Simulation summary

Task: estimate the DFT-r2SCAN result for TbCuZn2 (Cmcm).
Answer: volumetric mass density 8.50 g/cm3

Q: What does r2SCAN+rVV10 give for NdNiSnH (Pnma)?
A: The heat of formation is -0.7 eV per atom.

Q: What does r2SCAN+rVV10 give for a tetragonal calcium titanium trioxide(100) slab (I4/mcm)?
A: The ionization potential is 6.6 eV.

Q: What does DFT-r2SCAN give for YHf3BN3 (Pm-3m)?
A: The volumetric mass density is 10.99 g/cm3, the E_hull (compound itself excluded from the hull) is 9 meV atom⁻¹, the cohesive energy is 7.15 eV per atom and the total DOS at the Fermi energy is 0.16 per eV per atom.

Task: estimate the DFT-PBEsol result for Y6In2O (Fm-3m).
Answer: total magnetic moment per atom 0.0 μB per atom

Task: estimate the the study of a defect (r2SCAN+rVV10, against HSE06's band edges) result for a Ta-on-S substitution in α-arsenic monosulfide.
Answer: mid-gap defect formation energy in the most favourable chemical-potential limit 3.76 eV

Task: estimate the DFT-HSE06 result for (NH4)2NaGaF6 (Fm-3m).
Answer: theoretical band gap Eg 8.5 eV

Q: What does DFT-HSE06 give for Ba3TiO5 (I4/mcm)?
A: The theoretical band gap Eg is 4.1 eV.

Task: estimate the DFT-r2SCAN result for ordered Hf1.5Zr0.5N (Amm2).
Answer: V/N 16 Å3/atom

Task: estimate the DFT-HSE06 result for Ra2CuScO4 (P4/mmm).
Answer: theoretical Eg (direct) 3.76 eV and theoretical band gap including spin-orbit coupling 3.53 eV

Task: estimate the DFT-r2SCAN result for a neutral Sc vacancy in Sc2PtSi (Amm2) (Sc-rich).
Answer: formation enthalpy 3.3 eV

Q: What does DFT-PBEsol give for BaSrCuSi (R3m)?
A: The compression modulus is 20 GPa.

Task: estimate the DFT-PBEsol result for C14 Nb2Co3Si (compare: elements).
Answer: PBEsol equilibrium volume 12.42 Å3/atom, E_f (PBEsol) -0.528 eV per atom and maximum atomic moment m_max at the PBEsol level 0.00 μ_B

Q: What does DFT-r2SCAN give for CsNb12S16 (P-3) (no spin)?
A: The V/N is 19 Å3/atom.

Task: estimate the r2SCAN+rVV10 result for Pb4SCl6 (Cm).
Answer: V/N 27 Å3/atom

Task: estimate the DFT-HSE06 result for lead monoselenide (Cmcm).
Answer: theoretical Eg (direct) 1.33 eV
Measurements on PbSe (rocksalt, Fm-3m) find a smallest direct gap of 0.29 eV (300 K, direct).

Task: estimate the DFT-r2SCAN result for the (30-31) surface of Zr2Si (P-62m).
Answer: surface energy γ 2.1 J m-2

Task: estimate the DFT-r2SCAN result for the (001) surface of Li4Ag4In (I4/mmm).
Answer: surface energy γ 0.8 J m-2

Q: What does DFT-r2SCAN give for the (0001) surface of Fe3Co2Ga3 (R3m)?
A: The surface energy γ is 1.4 J m-2.

Task: estimate the r2SCANh result for Bi7AlGe6O24 (R3).
Answer: V/N 15 Å3/atom

Q: What does DFT-HSE06 give for magnesium germanium diphosphide (I-42d)?
A: The theoretical Eg (direct) is 2.10 eV.
As measured, MgGeP2 (sphalerite, F-43m) has a band gap of 2.0 eV.

Task: estimate the DFT-r2SCAN result for Cu2MgSiS4 (Pmn21).
Answer: volumetric mass density 3.43 g/cm3, E_hull (compound itself excluded from the hull) 2 meV atom⁻¹ and cohesive energy 4.09 eV per atom
Experimentally, it has a density of 3.392 g/cm³ (orthorhombic, from X-ray cell).

Task: estimate the r2SCAN+rVV10 result for Ta2PdS6 (C2/m).
Answer: shear elastic modulus 28 GPa and elastic modulus (E) 70 GPa

Task: estimate the DFT-r2SCAN result for a V2WOs(111) slab (Fm-3m).
Answer: surface energy γ 3.7 J m-2